- m-Hf$_{0.5}$Zr$_{0.5}$O$_{2}$ (010) slab in vacuum (P21/c, 6 cation layers), Hf/Zr/Hf/Zr plane sequence, 2 O replaced per side per 27 Å² cell, with 2 F for every O removed: r2SCAN+rVV10 (remark: not checked against measurements) mean bond distance for surface fluorine with 1 nearest-neighbour cation 1.89 Å, avg. Bader charge of surface F (1-fold cation-coordinated) -0.66 e, mean cation–F bond length for 2-coordinate F at the surface 2.10 Å, mean Bader charge of 2-coordinate fluorine at the surface -0.73 e, mean cation–O bond length for 3-coordinate O at the surface 2.09 Å, mean Bader charge of 3-coordinate oxygen at the surface -1.30 e
- a free-standing (011) film of 8 cation layers cut from polar orthorhombic (Pca21) ZrO2, polar axis c, 1×2 cell, with 1 × (F⁻ added on the positive face and O replaced by F on the negative face) per 76 Å² cell: r2SCAN+rVV10 (remark: not checked against measurements; it may have no barrier to the lower form; only metastable) mean bond length of F bound to 1 cation (at the polarization's negative face) 1.92 Å, mean Bader charge of F bound to 1 cation (at the polarization's negative face) -0.71 e, ⟨M–O⟩ bond length of 2-coordinated O at the negative polar (P⁻) termination 2.01 Å, average net Bader charge of O with 2 cation neighbors at the P− surface -1.29 e, ⟨M–O⟩ bond length of 3-coordinated O at the negative polar (P⁻) termination 2.12 Å, average net Bader charge of O with 3 cation neighbors at the P− surface -1.31 e